Computed values

Compound  Space group  Case  Method  Total spin magnetic moment of the cell [μ_B]  Maximum local spin moment [μ_B]
cubic Hf<sub>3</sub>TiO<sub>8</sub>  P-43m, #215  N substitutional on O (3-fold site), substituted fraction x = 1/16  WC  1  0.608